First-principles data

According to DFT-PBE, Mg$_3$Cd$_3$Zn$_2$S$_8$ (space group C2/m, No. 12) (at 4.5 GPa) has a calculated minimum direct energy gap of 1.060 eV.
According to DFT-r2SCAN, a sheet of Mo2ReS3Se3 (+0.75% biaxial strain in its plane) has a calculated band-gap energy of 0.00 eV.
According to DFT-PBEsol, LaHfCoAu (space group Amm2, No. 38) has a density of states within about 0.2 eV of the Fermi energy of 0.800 states/eV per atom and a mean carrier speed at the Fermi energy of 3.449 10⁵ m/s.
According to rev-vdW-DF2, Ge4SSe3 (space group Pm) (-2.4% biaxial strain in the (001) plane) (remark: doubtful: the gap is so narrow that the bands may be inverted) has an average electron effective mass of 0.21 m₀.
According to PET-OMat-S (machine-learned potential), ordered Ge$_{0.8}$Si$_{0.2}$ (space group I-4m2, No. 119) has a lowest optical phonon frequency at Γ (imaginary shown as negative) of 64.17 cm^-1.
At the DFT-PBEsol level, InGa2Al3As6 (space group Cm) (-1.5% biaxial strain in the (001) plane, other dimensions held) shows a mean nearest-neighbor separation of 2.445 Å, a shortest Ga–neighbor distance in the first coordination shell of 2.432 Å and a longest Ga–X distance (X = first-shell neighbor) of 2.473 Å.
At the DFT-PBEsol level, Cd2PI (space group P3m1) (+1% uniaxial strain along [11-20]) shows a mean transverse normal strain of -0.335 %.
According to PBE+D2, wurtzite BeSe (space group P63mc) has a bulk elastic modulus of 83 GPa. In the lab, BeSe (F-43m) shows a bulk modulus of 92.2 GPa.
According to DFT (LDA), W2SiC (space group P4/mmm) (on the lattice of Ta2SiC) has a calculated band-gap energy of 0.00 eV.
At the MACE-MPA-0 (machine-learned potential) level, ordered W$_{0.75}$Mo$_{0.25}$Si$_2$ (space group P2/m, No. 10) (-1.2% biaxial strain in the (010) plane) shows a cell volume per atom of 13.3 Å^3/atom.
According to HSE06@PBE, CsPt$_2$Se$_3$ (space group R-3m, No. 166) has a calculated minimum direct energy gap of 1.712 eV.
At the PBE+D3(BJ) level, CdZnP$_2$S$_6$ (space group C2, No. 5) (-2% biaxial strain in the (001) plane) shows an average electron effective mass of 0.30 m₀.
At the PET-OMat-S (machine-learned potential) level, ZrMnSi$_2$ (space group Pmn2$_1$, No. 31) shows a formation energy from the elements of -0.57 eV per atom.
According to rev-vdW-DF2, Ti2S3Se (space group P3m1) has a mass per unit volume of 3.861 g/cm³, a mean nearest-neighbor separation of 2.441 Å, a lattice parameter a of 3.416 Å, a lattice constant c of 11.53 Å and a ⟨d$_{NN}$⟩ (Ti site, 6-fold coordination) of 2.455 Å.
According to DFT-HSE06, chalcopyrite CuInSe$_2$ (space group I-42d, No. 122) has a calculated band-gap energy of 0.75 eV. Measurements on it find a band gap of 1.04 eV (chalcopyrite, 300 K).
According to SevenNet-0 (machine-learned potential), RuCoAl (space group Cmcm, No. 63) (+3% biaxial strain in the (001) plane) has a strain energy of 17.90 meV atom⁻¹ and a mean in-plane normal stress in the tension-positive convention of 6.959 GPa.
At the HSEsol level, a nanosheet of PtSe$_2$ (+1% uniaxial strain in its plane, at right angles to a shortest lattice vector, other dimensions held) shows a calculated minimum direct energy gap of 2.129 eV.
According to r2SCAN+D3(BJ), Ge5SiN8 (space group I-4) (+2.4% biaxial strain in the (001) plane) has an average electron effective mass of 0.26 m₀.
At the MACE-MPA-0+D3(BJ) (machine-learned potential) level, B$_4$N$_3$P (space group P-6m2, No. 187) shows a Hill-averaged shear modulus G$_H$ of 57.48 GPa, an aggregate Young's modulus Y (VRH) of 154.0 GPa, an elastic stiffness constant C$_{11}$ of 675.6 GPa, an elastic stiffness constant C$_{12}$ of 396.9 GPa, an elastic stiffness constant C$_{13}$ of -10.54 GPa and an elastic stiffness constant C$_{33}$ of 91.71 GPa.
According to PET-OMat-S (machine-learned potential), ordered In$_{0.5}$Al$_{0.5}$N (space group P4/mmm, No. 123) has a formation energy from the elements of -0.23 eV per atom.
At the DFT-PBEsol level, Li$_2$GeWSe$_6$ (space group R3, No. 146) shows a cell volume per atom of 21.9 Å^3/atom.
According to PBE+U, Mg$_3$FeCoO$_6$ (space group R-3c, No. 167) has a maximum site-projected spin moment of 4.200 μ_B.
According to revPBE, AgInSn (space group Cm) (-2% biaxial strain in the (010) plane) has a density of states within about 0.2 eV of the Fermi energy of 0.415 states/eV per atom.
According to DFT-PBE, Pt$_2$NiCuAl$_4$ (space group Amm2, No. 38) (+4.5% shear strain between [001] and [010]) has a density of states within about 0.2 eV of the Fermi energy of 0.287 states/eV per atom, a strain energy of 7.734 meV atom⁻¹ and a tangential stress of 3.937 GPa.
According to DFT-r2SCAN, MoWO6 (space group P4mm) (+0.75% biaxial strain in the (001) plane) has a calculated minimum direct energy gap of 0.466 eV.
At the DFT-r2SCAN level, fluorite-type ScH$_2$ (space group Fm-3m, No. 225) (+2% biaxial strain in the (001) plane) shows a density of states within about 0.2 eV of the Fermi energy of 0.231 states/eV per atom, a mean carrier speed at the Fermi energy of 5.788 10⁵ m/s, a strain energy of 4.213 meV atom⁻¹ and a mean in-plane normal stress in the tension-positive convention of 3.805 GPa.
At the WC level, CuMgS$_2$ (space group C2/m, No. 12) shows a formation energy from the elements of -0.76 eV per atom.
According to DFT-PBEsol, Ti$_2$CO (space group R-3m, No. 166) (on the lattice of Hf2CO) has a density of states within about 0.2 eV of the Fermi energy of 0.519 states/eV per atom and a mean carrier speed at the Fermi energy of 3.129 10⁵ m/s.
According to rev-vdW-DF2, InBN$_2$ (space group P3m1, No. 156) has a mass per unit volume of 6.405 g/cm³, a mean nearest-neighbor separation of 1.866 Å, a lattice parameter a of 2.973 Å, a lattice constant c of 10.41 Å and a mean distance between the In site and its first-shell neighbors of 2.091 Å.
At the DFT-PBEsol level, InAlO3 (space group Cm) (-1% biaxial strain in the (001) plane) shows a lattice parameter a of 11.94 Å, a unit cell dimension b of 3.109 Å, a lattice constant c of 5.946 Å, a mass per unit volume of 5.742 g/cm³, a mean nearest-neighbor separation of 1.899 Å and a shortest O–neighbor distance in the first coordination shell of 1.778 Å.
According to DFT (LDA), CoCu (space group R-3m) (-1.5% uniaxial strain along [11-20]) has a magnetic moment of 0.77 μB/atom.
At the DFT-PBE level, PbSn (space group I-4m2, No. 119) (at 1 GPa) shows a lattice parameter a of 6.070 Å, a lattice constant c of 3.281 Å, a mass per unit volume of 8.953 g/cm³, a mean nearest-neighbor separation of 3.144 Å, a shortest Pb–neighbor distance in the first coordination shell of 3.144 Å and a longest Pb–X distance (X = first-shell neighbor) of 3.281 Å.